Computed values

- Nb₁₃W₃ in Amm2, no. 38: DFT-r2SCAN CIE 1976 lightness 80, CIELAB a* 2, b* 0.00, metric chroma C*_ab 2
- KLiPaSe₃ in P2₁/m, no. 11: r²SCAN+rVV10 Pa spin moment magnitude (with SOC) 0.87 Bohr magnetons
- NbRhZn₂ in F4̄3m, no. 216: DFT-r2SCAN Nb 4d partial density of states at the Fermi level per eV per Nb atom 0.14, Rh 4d partial density of states at the Fermi level per eV per Rh atom 0.094, Zn 3d partial density of states at the Fermi level per eV per Zn atom 0.002
- Ti2Ni2Sn in Cmmm: DFT-r2SCAN magnitude of the Ni quadrupole coupling constant 24.8 MHz, position of the highest-frequency peak in the nickel NQR spectrum 12.8 MHz, principal component of the electric field gradient at the tin site -17.3 ×10²¹ V/m², (V_xx − V_yy)/V_zz at the Sn site 0.63